alpha-quartz SiO2, B_i, charge -1, C1 symmetry | RPBE at r2SCAN's lattice | boron–oxygen bond distance in the defect center 1.319 Å